Computed values

formula  space group  system  functional  result
Ba2Cl3Cs2I3  Pmmm  -  PBE+D3(BJ)  calculated electronic band gap 3.77 eV
Ge2Ni3RuSi2  Pm  -2% biaxial strain parallel to (001)  MACE-MPA-0 (machine-learned potential)  total energy per atom referenced to zero strain 7.756 meV/atom; average in-plane stress (tensile positive) -4.791 GPa